Computed values

Task: estimate the RPBE on rescaled r²SCAN geometries result for N trapped at a vacancy of Ir in IrAl [Pm-3m] (remark: not checked against measurements; the real crystal is probably full of vacancies, unlike this ideal one).
Answer: log10 of the vacancy-to-host-atom ratio at which half of the nitrogen is trapped at 100 °C -29.5, log10 of the vacancy-to-host-atom ratio at which half of the nitrogen is trapped at 400 °C -16.3 and log10 of the vacancy-to-host-atom ratio at which half of the nitrogen is trapped at 800 °C -10.2

Q: What does PBEsol on rescaled r²SCAN geometries give for N trapped at a vacancy of Al in Ru2Al3 [I4/mmm] (the lowest of the inequivalent Al sites) (remark: not checked against measurements)?
A: The log10 of the vacancy-to-host-atom ratio at which half of the nitrogen is trapped at 100 °C is -12.4, the log10 of the vacancy-to-host-atom ratio at which half of the nitrogen is trapped at 400 °C is -7.1 and the log10 of the vacancy-to-host-atom ratio at which half of the nitrogen is trapped at 800 °C is -4.7.

Q: What does r²SCAN on rescaled RPBE geometries give for the N–vacancy complex in Co [#194] (ferromagnetic) (remark: not checked against measurements; this functional tends to overestimate metals' moments)?
A: The log10 of the vacancy-to-host-atom ratio at which half of the nitrogen is trapped at 100 °C is -7.7, the log10 of the vacancy-to-host-atom ratio at which half of the nitrogen is trapped at 400 °C is -4.6 and the log10 of the vacancy-to-host-atom ratio at which half of the nitrogen is trapped at 800 °C is -3.2.